Simulation summary

- zircon-type HfSiO4, P substitutional on Si neighboring a P substitutional on Si, charge 0, atom: O with 1 P at 1.55 Å and 2 Hf at 2.22 to 2.34 Å, 1.5 Å from the defect: HSE06 ΔSCF on r²SCAN geometries (remark: such values missed their lab check) O 1s binding energy shift with respect to the pristine bulk 1.20 eV
- amorphous In-Ga-Zn oxide (In:Ga:Zn = 4:1:1), hydroxyl's O at interstitial H (charge +1): LAK ΔSCF on r²SCAN geometries (remark: a learned potential made the glass; without the cell's charged background, about 0.2 eV higher per unit of positive charge; some sites aren't minima in HSE06; some sites include a lasting rearrangement of the glass) avg. ΔBE(O 1s) (30 sites, vs. mean O BE of the defect-free film) 1.69 eV, O 1s core-level shift (CLS) from the mean O 1s BE of the defect-free film, minimum across 30 sites 0.95 eV, O 1s core-level binding energy shift relative to the O average in the defect-free film (maximum over 30 sites) 2.51 eV, O 1s BE shift vs. the defect-free film's O mean (average of the 4 sites with 2 In as bonded neighbors) 1.20 eV, site-averaged oxygen 1s core-electron binding energy shift (ΔCEBE) for the 4 sites bonded to 2 indium and 1 gallium atoms, relative to the oxygen mean in the defect-free film 1.78 eV, site-averaged oxygen 1s core-electron binding energy shift (ΔCEBE) for the 6 sites bonded to 2 indium and 1 zinc atoms, relative to the oxygen mean in the defect-free film 1.73 eV
- bare Pt(111), O atom (bonded to C, and to Pt of the surface) of intact adsorbed HCOOH, coverage 0.94 per nm²: PBEsol ΔSCF on r²SCAN+rVV10 geometries (remark: not checked against measurements) O 1s BE shift (after adding the work function of the surface without adsorbates, reference: O attached to C in HCOOH vapor) -1.18 eV
- clean Cu(111) surface, O atom (bonded to C and Si, and to Cu of the surface; one of 2 alike) of intact adsorbed SiMe2(OMe)2, coverage 1.14 per nm²: PBEsol ΔSCF on r²SCAN+rVV10 geometries (remark: not checked against measurements; the hole is probably overscreened in this small cell) core-level O 1s binding-energy shift (relative to O bonded to C and Si in gaseous SiMe2(OMe)2, after adding the adsorbate-free surface's work function) -0.07 eV
- alpha-quartz SiO2 (P3221), Al on Si's site next to interstitial Na, charge 0, atom: O with 1 Si at 1.59 Å, 1 Al at 1.76 Å and 1 Na at 2.16 Å, 1.8 Å from the defect: PBEsol ΔSCF on r²SCAN geometries (remark: such values missed their lab check) O 1s binding energy shift with respect to the pristine bulk -0.90 eV
- hexagonal La2O3 (P-3m1), F substitutional on O neighboring a Ge substitutional on La, charge 0, on the O site with 4 La at 2.37 to 2.45 Å, atom: O with 1 Ge at 2.06 Å and 5 La at 2.63 to 2.90 Å, 2.1 Å from the defect: HSE06 ΔSCF on r²SCAN geometries (remark: such values missed their lab check) ΔE_B(O 1s) relative to the same site in the perfect lattice 0.62 eV, O 1s XPS chemical shift vs. the mean of all oxygen sites in the defect-free crystal 0.35 eV
- Si4O5N2/Si(001) stack, O atom (bonded to 2 Si at 1.61 to 1.62 Å with an angle of 163°; 2.7 Å from the defect's centre; 0.6 Å into the amorphous Si4O5N2 from the interface) at a regular Si-Si bond with added O (charge 0; 0.9 Å into the Si from the interface) in a stack: PBEsol ΔSCF on HSE06 geometries (remark: atoms' shifts narrowly missed their lab check; one small model of the interface) E_B(O 1s, with defect) − E_B(O 1s, same atom without defect) 0.05 eV, ΔE_B^initial(O 1s) vs. the same atom without the defect -0.15 eV, screening part of the defect-induced O 1s core-level shift (same atom, with vs. without the defect) 0.20 eV
- amorphous In-Zn-O with In:Zn = 2:1, O atom (of a hydroxyl; neighbours In at 2.19 Å (which has 6 O), In at 2.23 Å (5 O), In at 2.23 Å (5 O); H at 0.986 Å; 0.99 Å from the defect) at interstitial H (charge +1; as a hydroxyl; nearest metals Zn at 2.3 Å, In at 2.6 Å, In at 2.7 Å, In at 2.7 Å and In at 2.8 Å): HSE06 ΔSCF on r²SCAN geometries (remark: a learned potential made the glass; the structure isn't a minimum in HSE06; without the cell's charged background, about 0.2 eV higher per unit of positive charge) O 1s BE shift vs. mean O BE of the defect-free film 1.43 eV
- zircon (ZrSiO4), P substitutional on Si, charge -1, atom: O with 1 P at 1.56 Å and 2 Zr at 2.22 to 2.26 Å, 1.6 Å from the defect: PBEsol ΔSCF on r²SCAN geometries (remark: such values missed their lab check) O 1s binding energy shift with respect to the pristine bulk 0.24 eV
- amorphous Al2O3/amorphous In3GaZn2O8 heterostructure, O atom (bonded to 1 Al at 1.77 Å and 2 In at 2.07 to 2.15 Å; 2.5 Å from the defect's centre; 2.0 Å into the amorphous In3GaZn2O8 from the interface) at an O vacancy with added S (charge +4; 1.3 Å into the amorphous In3GaZn2O8 from the interface) in a stack: HSE06 ΔSCF (remark: atoms' shifts narrowly missed their lab check; one small model of the interface; includes a wider rearrangement of the stack; atoms move off their sites; the passivant doesn't stay bonded at the defect) E_B(O 1s, with defect) − E_B(O 1s, same atom without defect) 1.55 eV
- amorphous-phase Ga2O3, O atom (neighbours Ga at 1.86 Å (which has 4 O), Ga at 1.88 Å (4 O), Ga at 1.91 Å (4 O); 3.26 Å from the defect) at an O vacancy holding one H (charge +1; as H on metal; the missing O was bonded to 3 Ga; nearest metals Ga at 1.9 Å, Ga at 2.1 Å, Ga at 2.1 Å, Ga at 3.0 Å and Ga at 3.2 Å): r²SCAN ΔSCF (remark: not checked against measurements; a learned potential made the glass; without the cell's charged background, about 0.2 eV higher per unit of positive charge) O 1s BE shift vs. mean O BE of the defect-free film 0.35 eV
- o-Hf0.5Zr0.5O2(100) on a-Al2O3, O atom (bonded to 3 Al at 1.81 to 1.83 Å; 2.6 Å from the defect's centre; 2.3 Å into the amorphous Al2O3 from the interface) at an O vacancy (charge +2; at the interface) in a stack: HSE06 ΔSCF (remark: atoms' shifts narrowly missed their lab check; one small model of the interface; the alloy is an ordered stand-in; includes this model's interface dipole) O 1s core-level binding-energy shift relative to the mean line inside the defect-free orthorhombic Hf0.5Zr0.5O2 1.38 eV